Crystal & Space group & Case & Functional & Result \\
\hline
trigonal InGa4AlSb6 & P3m1, trigonal & neutral Ga vacancy defect (site 1 of 4), 36 atoms/cell & PBE & calculated E_LUMO − E_HOMO 0.000 eV \\
Ge(001) surface & - & H-terminated 10.0 Å slab & r2SCAN+rVV10 & CBM depth below vacuum 3.40 eV \\